First-principles data

Q: What does PBEsol give for Cr3W3Ge2 in R32 (on the lattice of V3Cr3Ge2)?
A: The N(E) within ~0.2 eV of EF is 0.549 states/eV per atom.

Task: estimate the PET-OMat-S+D3(BJ) (machine-learned potential) result for C₂H₆I₅SeTa in Cmc2₁, orthorhombic.
Answer: cell volume per atom 23.9 Å³/atom

Task: estimate the PBEsol result for BaLaBiZrO₆ in R3, rhombohedral.
Answer: optical absorption threshold at 10 per micron 3.736 eV, R(589 nm) 17.12 %, refractive index at a wavelength of 589 nm 2.412, k at 589 nm 0.000, refractive index at a wavelength of 193 nm 2.082 and k at 193 nm 1.636

Task: estimate the r2SCAN result for Pt₃O₈ in R-3, rhombohedral (-1% biaxial strain in the (0001) plane).
Answer: calculated band gap 0.00 eV

Q: What does r2SCAN give for W2Mo2CrC5 in Amm2?
A: The E_f is -0.11 eV per atom.

Task: estimate the HSE06+BSE result for CdH₁₂TeO₉ in R3, rhombohedral (at 3 GPa).
Answer: exciton binding energy (lowest direct state) 1.825 eV, lowest bright exciton energy 4.160 eV and refractive index at 589 nm including excitonic effects 1.728

Q: What does PET-OMat-S (machine-learned potential) give for CrV2WN4 in P-6m2 (+1.5% uniaxial strain along [0001])?
A: The energy relative to the unstrained structure is 4.845 meV per atom and the uniaxial stress (+ tensile, − compressive) is 11.26 GPa.

Q: What does rev-vdW-DF2 give for CrFCl₂ in Immm, orthorhombic (remark: doubtful)?
A: The CBM effective mass is 1.11 m_0.